1. CrMnP2 (P21/m): r²SCAN average Bader volume per Cr atom 9.9 Å3, average Bader volume per Mn atom 10.1 Å3, average Bader volume per P atom 18.7 Å3
2. Ba2BiRuO6 (P63/mmc): r²SCAN average Bader volume per Ba atom 24.6 Å3, average Bader volume per Bi atom 16.2 Å3, average Bader volume per Ru atom 9.7 Å3, average Bader volume per O atom 14.3 Å3